Simulation summary

[r²SCAN-D4/SMD//B3LYP-D4] Si–Si scission by aqueous N(CH₃)₄⁺/OH⁻ in SiHF₂-SiH₃ (Si cluster model), 3 further explicit waters, etchant at 1 mol/L, its parts already together, associative path (remark: this method missed its lab check): Gibbs free energy of the intermediate (adduct) relative to the separated reactants at 25 °C = -58.0 kJ/mol, Gibbs free energy of TS2 (Si–Si cleavage and H transfer) relative to the separated reactants at 25 °C = -3.8 kJ/mol, ΔG_PC relative to isolated reactants (T = 25 °C) = -167.2 kJ/mol
[PBE0-D3(BJ)/SMD//B3LYP-D4] attack of F⁻ in water that cleaves the Si–N bond at the Si(OH)-NH corner of a Si₄(NH)₆ cage (a model of silicon nitride with the other corners H-capped), 3 further explicit waters, etchant at 1 mol/L, associative path (remark: this method missed its lab check): Gibbs free energy of the intermediate (adduct) relative to the separated reactants at 25 °C = 33.4 kJ/mol, ΔG(TS2, Si–N cleavage + 2 H transfers) vs. separated reactants at 25 °C = 47.7 kJ/mol
[LC-ωPBE-D3(BJ)/SMD//B3LYP-D4] aqueous-phase Ga–N bond scission in the GaN cluster model Ga(OH)₂(H₂O)-NHGa(OH)₂(H₂O) by CH3COOH, 3 further explicit waters, etchant at 1 mol/L, a path on which the metal first binds the new group (remark: this method missed its lab check; includes the metal's uptake of water; the metal may hold too few waters; forms with a further bridge, which can be much lower, were left out): intermediate free energy referenced to the free reactants (bond not yet broken, entering group other than water bonded to the metal, 25 °C) = -17.2 kJ/mol
[LC-ωPBE-D3(BJ)/SMD//B3LYP-D4] acidic Ga–As hydrolysis (cluster: Ga(OH)₂(H₂O)-AsH₂, model for: GaAs, etchant: aq. H₃O⁺), 2 further explicit waters, etchant at 1 mol/L, hydrolysis (remark: this method missed its lab check; includes the metal's uptake of water; the metal may hold too few waters): Gibbs free energy of the intermediate (bond intact, no new ligand other than water on the metal) relative to the separated reactants at 25 °C = -7.2 kJ/mol, ΔG_PC relative to isolated reactants (T = 25 °C) = -5.5 kJ/mol
[ωB97M-V/SMD//B3LYP-D4] Si-Si back-bond oxidation of corner SiF-Si on an H-saturated Si10 cluster mimicking a (111) silicon face, by HO₂⁻ anions in water, 3 further explicit waters, etchant at 1 mol/L, multistep oxidation (remark: this method missed its lab check): Gibbs energy of the uncleaved intermediate referenced to infinitely separated reactants at 25 °C = 5.1 kJ/mol, G_rel of TS2 (Si–O formation + Si–Si scission + O–O scission + H transfer, 25 °C, zero at isolated reactants) = 36.3 kJ/mol
[LC-ωPBE-D3(BJ)/SMD//B3LYP-D4] the aqueous cleavage of the Ti-N bond of Ti(NH2)3-NHTi(NH2)3 (a cluster model of a nitrogen-rich nitride of Ti) by HF with H3O⁺, 3 further explicit waters, etchant at 1 mol/L, its parts already together, a path on which the metal first binds the new group (remark: this method missed its lab check; includes the metal's uptake of water; the metal may hold too few waters; forms with a further bridge, which can be much lower, were left out): intermediate free energy referenced to the free reactants (bond not yet broken, entering group other than water bonded to the metal, 25 °C) = -612.5 kJ/mol, Gibbs energy of the Ti–N cleavage transition state (TS2) at 25 °C measured from the reactants at infinite separation = -560.7 kJ/mol
[ωB97M-V/C-PCM//B3LYP-D4] Nb-N scission by HCl at an oxidized Nb nitride surface (aqueous, cluster model NbO(OH)₂-NHNbO(OH)₂), 3 further explicit waters, etchant at 1 mol/L, its parts already together, a path on which the metal first binds the new group (remark: this method missed its lab check; includes the metal's uptake of water; the metal may hold too few waters; forms with a further bridge, which can be much lower, were left out): intermediate free energy referenced to the free reactants (bond not yet broken, entering group other than water bonded to the metal, 25 °C) = -134.5 kJ/mol, free-energy change from the separated reactants to the second transition state (Nb–N bond scission accompanied by hydrogen transfer) at 25 °C = -103.0 kJ/mol, ΔG_PC relative to isolated reactants (T = 25 °C) = -174.8 kJ/mol
[ωB97M-V/C-PCM//B3LYP-D4] hydrolysis of the Ga–P bond in the GaP cluster model Ga(OH)₂(H₂O)-PH₂ by H2O in aqueous solution, 6 further explicit waters, in pure water, hydrolysis (remark: this method missed its lab check; includes the metal's uptake of water; the metal may hold too few waters): Gibbs free energy of the intermediate (bond intact, no new ligand other than water on the metal) relative to the separated reactants at 25 °C = -9.7 kJ/mol